Calculated properties

C-doped InAlP2 (P4̅m2), 3.12% C_P, 6.8×10²⁰ cm⁻³, atomically ordered alloy, neutral dopants on a regular lattice, r2SCAN cell of the dopant-free crystal, SOC off / TASK on r²SCAN geometries (remark: the same calculation in HSE06 missed its lab check) / optical effective mass of the undoped host with the same number of holes in a jellium background 0.651 m_0 / bare plasma energy of the undoped host with the same number of holes in jellium 1.20 eV
c-BN:S (F-43m) with S_N on 1.56% of N sites, 1.3×10²¹ cm⁻³, non-SOC calculation, ordered array of neutral impurities, host at its undoped r2SCAN lattice constants / DFT (r2SCAN) (remark: the same calculation in HSE06 missed its lab check) / rigid-band electron optical effective mass of the undoped host at equal carrier density 0.417 m_0 / rigid-band unscreened plasma energy of the pristine host at equal electron density 2.10 eV
AlP (F-43m) with Zn on 3.12% of the Al sites (7.6×10²⁰ cm⁻³), periodic array of neutral dopants, at the undoped r2SCAN lattice, no spin-orbit coupling / LAK on r²SCAN geometries (remark: the same calculation in HSE06 missed its lab check) / plasma effective mass of holes (undoped host, rigid bands, same carrier density) 0.671 m_0 / unscreened intraband plasma energy ħω_p of the dopant-free host with the Fermi level rigidly shifted to the same hole density 1.25 eV
GaP (F-43m) at 6.25% Zn occupancy of the Ga site (1.5×10²¹ Zn atoms per cm³), non-SOC calculation, ordered array of neutral impurities, host at its undoped r2SCAN lattice constants / LAK on r²SCAN geometries (remark: the same calculation in HSE06 missed its lab check) / plasma effective mass of holes (undoped host, rigid bands, same carrier density) 0.510 m_0 / unscreened intraband plasma energy ħω_p of the dopant-free host with the Fermi level rigidly shifted to the same hole density 2.04 eV
AlSb (F-43m) with Se on 6.25% of the Sb sites (1.1×10²¹ cm⁻³), periodic array of neutral dopants, at the undoped r2SCAN+rVV10 lattice, no spin-orbit coupling / LAK on r²SCAN geometries (remark: the same calculation in HSE06 missed its lab check) / rigid-band electron optical effective mass of the undoped host at equal carrier density 0.413 m_0 / rigid-band unscreened plasma energy of the pristine host at equal electron density 1.89 eV
2H-phase WSe2 (P63/mmc) with 4.17% Hf-for-W substitution (dopant concentration 6.7×10²⁰ cm⁻³), layered bulk, periodic dopants (q = 0), undoped r2SCAN+rVV10 cell, w/o SOC / LAK on r²SCAN+rVV10 geometries (remark: the same calculation in HSE06 missed its lab check) / plasma effective mass of holes (undoped host, rigid bands, same carrier density) 0.839 m_0 / unscreened intraband plasma energy ħω_p of the dopant-free host with the Fermi level rigidly shifted to the same hole density 1.49 eV
bulk AlAs (F-43m) in which 3.12% of the aluminum sites are occupied by zinc (impurity density 6.8×10²⁰ cm⁻³), non-SOC calculation, ordered array of neutral impurities, host at its undoped r2SCAN lattice constants / LAK on r²SCAN geometries (remark: the same calculation in HSE06 missed its lab check) / plasma effective mass of holes (undoped host, rigid bands, same carrier density) 0.568 m_0 / unscreened intraband plasma energy ħω_p of the dopant-free host with the Fermi level rigidly shifted to the same hole density 1.29 eV
α-Ga2O3 (R-3c) with Cl on 4.17% of the O sites (2.6×10²¹ cm⁻³), periodic array of neutral dopants, at the undoped r2SCAN lattice, no spin-orbit coupling / DFT (r2SCAN) (remark: the same calculation in HSE06 missed its lab check) / rigid-band electron optical effective mass of the undoped host at equal carrier density 0.538 m_0 / rigid-band unscreened plasma energy of the pristine host at equal electron density 2.58 eV
zinc-doped InAlP2 (P-4m2) with [Zn_Al] = 1.4×10²¹ cm⁻³ (12.5% of that sublattice), atomically ordered alloy, neutral dopants on a regular lattice, r2SCAN cell of the dopant-free crystal, SOC off / DFT (r2SCAN) (remark: the same calculation in HSE06 missed its lab check) / plasma effective mass of holes (undoped host, rigid bands, same carrier density) 0.694 m_0 / unscreened intraband plasma energy ħω_p of the dopant-free host with the Fermi level rigidly shifted to the same hole density 1.64 eV
2H-WSe2 (P63/mmc) with Zr on 4.17% of the W sites (6.7×10²⁰ cm⁻³), bulk layered crystal, periodic array of neutral dopants, at the undoped r2SCAN+rVV10 lattice, no spin-orbit coupling / LAK on r²SCAN+rVV10 geometries (remark: the same calculation in HSE06 missed its lab check; the sampled k-points may miss some valleys) / optical effective mass of the undoped host with the same number of holes in a jellium background 0.842 m_0 / bare plasma energy of the undoped host with the same number of holes in jellium 1.48 eV
Be-doped GaAlAs2 (P-4m2, 3.12% of Al sites substituted, 3.4×10²⁰ cm⁻³), atomically ordered alloy, neutral dopants on a regular lattice, r2SCAN cell of the dopant-free crystal, SOC off / TASK on r²SCAN geometries (remark: the same calculation in HSE06 missed its lab check) / plasma effective mass of holes (undoped host, rigid bands, same carrier density) 0.464 m_0 / unscreened intraband plasma energy ħω_p of the dopant-free host with the Fermi level rigidly shifted to the same hole density 1.01 eV
AlSb (F-43m) with Te on 6.25% of the Sb sites (1.1×10²¹ cm⁻³), periodic array of neutral dopants, at the undoped r2SCAN+rVV10 lattice, no spin-orbit coupling / TASK on r²SCAN geometries (remark: the same calculation in HSE06 missed its lab check; the sampled k-points may miss some valleys) / m*_e,opt of the undoped host at matched carrier density with jellium compensation 0.420 m_0 / unscreened Drude plasma energy with the dopants replaced by jellium at the same free-electron density 1.88 eV
AlSb (F-43m) at 6.25% Ge occupancy of the Sb site (1.1×10²¹ Ge atoms per cm³), neutral dopants in a periodic supercell, lattice constants fixed at the undoped r2SCAN+rVV10 values, without SOC / HSE06 on r²SCAN geometries (remark: this method missed its lab check) / plasma effective mass of holes (undoped host, rigid bands, same carrier density) 0.437 m_0 / unscreened intraband plasma energy ħω_p of the dopant-free host with the Fermi level rigidly shifted to the same hole density 1.84 eV
cubic diamond (Fd-3m) with 3.12% substitution of C by Sb (dopant density 5.5×10²¹ cm⁻³), non-SOC calculation, ordered array of neutral impurities, host at its undoped r2SCAN lattice constants / TASK on r²SCAN geometries (remark: the same calculation in HSE06 missed its lab check) / rigid-band electron optical effective mass of the undoped host at equal carrier density 0.436 m_0 / rigid-band unscreened plasma energy of the pristine host at equal electron density 4.19 eV
2H-MoTe2 (P63/mmc) with Ta on 2% of the Mo sites (2.6×10²⁰ cm⁻³), bulk layered crystal, periodic array of neutral dopants, at the undoped r2SCAN+rVV10 lattice, no spin-orbit coupling / r²SCAN on r²SCAN+rVV10 geometries (remark: the same calculation in HSE06 missed its lab check; the sampled k-points may miss some valleys) / optical effective mass of the undoped host with the same number of holes in a jellium background 1.31 m_0 / bare plasma energy of the undoped host with the same number of holes in jellium 0.523 eV
InAlP2 (P-4m2) with Mg on 12.5% of the In sites (1.4×10²¹ cm⁻³), ordered alloy, periodic array of neutral dopants, at the undoped r2SCAN lattice, no spin-orbit coupling / TASK on r²SCAN geometries (remark: the same calculation in HSE06 missed its lab check) / plasma effective mass of holes (undoped host, rigid bands, same carrier density) 0.676 m_0 / unscreened intraband plasma energy ħω_p of the dopant-free host with the Fermi level rigidly shifted to the same hole density 1.67 eV
cubic BN (F-43m) with Si on 6.25% of the B sites (5.3×10²¹ cm⁻³), periodic array of neutral dopants, at the undoped r2SCAN lattice, no spin-orbit coupling / LAK on r²SCAN geometries (remark: the same calculation in HSE06 missed its lab check) / rigid-band electron optical effective mass of the undoped host at equal carrier density 0.487 m_0 / rigid-band unscreened plasma energy of the pristine host at equal electron density 3.88 eV
BAs (F-43m) at 3.12% S occupancy of the As site (1.1×10²¹ S atoms per cm³), non-SOC calculation, ordered array of neutral impurities, host at its undoped r2SCAN lattice constants / HSE06 on r²SCAN geometries (remark: this method missed its lab check) / rigid-band electron optical effective mass of the undoped host at equal carrier density 0.368 m_0 / rigid-band unscreened plasma energy of the pristine host at equal electron density 2.07 eV
2H-MoS2 (P63/mmc) substitutionally doped with vanadium to 5.8×10²⁰ cm⁻³ (3.12% of the molybdenum sites), layered bulk, periodic dopants (q = 0), undoped r2SCAN+rVV10 cell, w/o SOC / r²SCAN on r²SCAN+rVV10 geometries (remark: the same calculation in HSE06 missed its lab check) / plasma effective mass of holes (undoped host, rigid bands, same carrier density) 0.845 m_0 / unscreened intraband plasma energy ħω_p of the dopant-free host with the Fermi level rigidly shifted to the same hole density 0.970 eV
beryllium-doped InAlP2 (P-4m2) with [Be_In] = 1.4×10²¹ cm⁻³ (12.5% of that sublattice), atomically ordered alloy, neutral dopants on a regular lattice, r2SCAN cell of the dopant-free crystal, SOC off / TASK on r²SCAN geometries (remark: the same calculation in HSE06 missed its lab check) / optical effective mass of the undoped host with the same number of holes in a jellium background 0.684 m_0 / bare plasma energy of the undoped host with the same number of holes in jellium 1.66 eV